First-principles data

compound & case & theory & remark & result \\
\hline
surface reaction Zr(C₂H₅)I₃* → ZrI₃* + C₂H₅* over Al-terminated D0_23-ZrAl₃(110) & - & r²SCAN+rVV10//rev-vdW-DF2 & the same calculation in rev-vdW-DF2 missed its lab check & E_TS − E_IS, with the adsorbed reactant as initial state 0.73 eV \\
reaction Co(EtCp)2* → Co(EtCp)* + (EtCp)* on Si-terminated CoSi2(111) precovered with 6.1 Co per nm² & supercell area of 1.49 nm² & rev-vdW-DF2 & this method missed its lab check on clean surfaces' barriers; the path may rise further; only an estimate, as no saddle converged & E_TS − E_IS, with the adsorbed reactant as initial state 1.36 eV; TS energy vs. gas-phase reactant -0.74 eV \\
reaction NH* → H* + N* on Al/Ni-terminated NiAl(110) precovered with 7.5 Al(CH3) per nm² & supercell area of 0.94 nm² & RPBE//rev-vdW-DF2 & an adsorbed state may be short-lived; the barrier may be too high, as the path starts above the reactants' lowest state; the surface itself rearranges; the layer rearranges into a higher form than its reference, and a lower one may exist & E_TS − E_IS, with the adsorbed reactant as initial state 2.75 eV \\
dissociation of adsorbed Rh(cod)(Cp) into adsorbed Rh(cyclo[CCH₂CH₂CHCHCH₂CH₂CH])(Cp) and adsorbed H on Rh(100) & cod: 1,5-cyclooctadiene & optB88-vdW//rev-vdW-DF2 & the same calculation in rev-vdW-DF2 missed its lab check; only an estimate, as no saddle converged & E_TS − E_IS, with the adsorbed reactant as initial state 0.53 eV; TS energy vs. gas-phase reactant -1.42 eV \\
the reaction Mo((CH3)3CN)2Cl2* → Mo((CH3)3CN)Cl2* + (CH3)3CN* on Mo(110) precovered with 9.1 CO per nm² & 1.75 nm² cell & RPBE//rev-vdW-DF2 & the surface itself rearranges; the layer rearranges into a higher form than its reference, and a lower one may exist; it may split as it lands; a ligand has nearly left the adsorbed molecule; the barrier may be far too high, as the path may not begin at the reactant's lowest pose; only an estimate, as no saddle converged; the reactant is unbound in this method, so this means little & E_TS − E_IS, with the adsorbed reactant as initial state 0.38 eV \\
the reaction Ru(dmbd)(CO)3* → Ru(CO)3* + dmbd* on Al-terminated RuAl(100) precovered with 1.9 CH3CH(CH2)CH3 per nm² & 1.61 nm² cell, dmbd: 2,3-dimethylbutadiene & optB88-vdW//rev-vdW-DF2 & the same calculation in rev-vdW-DF2 missed its lab check on clean surfaces' barriers; DFT didn't follow the whole path & E_TS − E_IS, with the adsorbed reactant as initial state 0.41 eV \\
the reaction Zn(C2H5)2* → Zn(C2H5)* + C2H5* on Ir(111) precovered with 3.1 acac per nm² & 1.61 nm² cell, acac: acetylacetonate & r²SCAN+rVV10//rev-vdW-DF2 & the same calculation in rev-vdW-DF2 missed its lab check on clean surfaces' barriers; it may split as it lands; the layer has a lower arrangement that the search missed; the layer rearranges into a higher form than its reference, and a lower one may exist; the search may have missed a lower arrangement of the layer; getting through the layer probably has a higher barrier & E_TS − E_IS, with the adsorbed reactant as initial state 0.11 eV \\
N₂H₄* → NH₂NH* + H* on Ru(0001) with 1.3 nm⁻² of preadsorbed 1,3-cyclohexadiene & 1.59 nm² cell, chd: 1,3-cyclohexadiene & optB88-vdW//rev-vdW-DF2 & the same calculation in rev-vdW-DF2 missed its lab check on clean surfaces' barriers; the search may have missed a lower arrangement of the layer & E_TS − E_IS, with the adsorbed reactant as initial state 0.80 eV; reverse activation barrier from the separately adsorbed products 1.56 eV \\
the reaction Al(C2H5)3Cl* → Al(C2H5)2Cl* + C2H5* on Al-terminated Ni2Al3(10-11) & - & optB88-vdW//rev-vdW-DF2 & the same calculation in rev-vdW-DF2 missed its lab check & E_TS − E_IS, with the adsorbed reactant as initial state 0.37 eV \\
the reaction Al(CH3CH(CH2)CH3)2(hfac)* → Al(CH3CH(CH2)CH3)(hfac)* + CH3CH(CH2)CH3* on Al/Cu-terminated η2-CuAl(001) (axes b < c < a) & hfac: hexafluoroacetylacetonate & optB88-vdW//rev-vdW-DF2 & the same calculation in rev-vdW-DF2 missed its lab check; an earlier saddle may be higher & E_TS − E_IS, with the adsorbed reactant as initial state 0.12 eV; TS energy vs. gas-phase reactant -3.26 eV \\
the reaction Al(C2H5)2(EtCp)* → Al(C2H5)2* + (EtCp)* on Al/Ir-terminated IrAl(110) & - & RPBE//rev-vdW-DF2 & an adsorbate's ring lies on the surface, and has nearly left its metal & E_TS − E_IS, with the adsorbed reactant as initial state 0.67 eV \\
Si₃H₈(a) → SiH₃SiH₂SiH₂(a) + H(a) on Si-terminated t-MoSi₂(112) predosed to a coverage of 14.5 F atoms/nm² & supercell area of 1.24 nm² & RPBE//rev-vdW-DF2 & the surface itself rearranges; the layer rearranges into a lower form than its reference; the layer has a lower arrangement that the search missed; the barrier may be far too high, as the path may not begin at the reactant's lowest pose; counts from the reactant's rearranged layer; the top may be too high, as its layer is in a higher form than the reactant's; may include a further rebuilding of the surface; the reactant is unbound in this method, so this means little & E_TS − E_IS, with the adsorbed reactant as initial state 2.18 eV \\
the reaction N(CH3)2* → CH3NCH2* + H* on Co/Si-terminated CoSi(100) precovered with 12.8 Si per nm² & 1.17 nm² cell & r²SCAN+rVV10//rev-vdW-DF2 & the same calculation in rev-vdW-DF2 missed its lab check on clean surfaces' barriers; the barrier may be too high, as the path starts above the reactants' lowest state; the surface itself rearranges; the slab's lower magnetic state isn't used & E_TS − E_IS, with the adsorbed reactant as initial state 1.77 eV; transition-state energy relative to that on the clean surface, both referenced to the gas phase 1.11 eV \\
SiH₂Br₂(ads) → SiHBr₂(ads) + H(ads) on HfSi(210) (Si termination, b < c < a setting) & - & optB88-vdW//rev-vdW-DF2 & the same calculation in rev-vdW-DF2 missed its lab check; it probably has a faster way to split & E_TS − E_IS, with the adsorbed reactant as initial state 0.48 eV; TS energy vs. gas-phase reactant -1.52 eV \\
the reaction Ti(N(CH3)2)(NH3)(Cp)* → Ti(N(CH3)2)(Cp)* + NH3* on N/Ti-terminated TiN(100) & - & rev-vdW-DF2 & this method missed its lab check & E_TS − E_IS, with the adsorbed reactant as initial state 0.06 eV \\
AlH(CH₃)₂* dissociation to Al(CH₃)₂* + H* on the Al/Sc termination of Al₃Sc(111), Cp-precovered at 3.0 nm⁻² & supercell area of 2.03 nm² & rev-vdW-DF2 & this method missed its lab check on clean surfaces' barriers; the surface itself rearranges; may include a further rebuilding of the surface & E_TS − E_IS, with the adsorbed reactant as initial state 0.08 eV; reverse activation barrier from the separately adsorbed products 0.33 eV; TS energy vs. gas-phase reactant -1.20 eV \\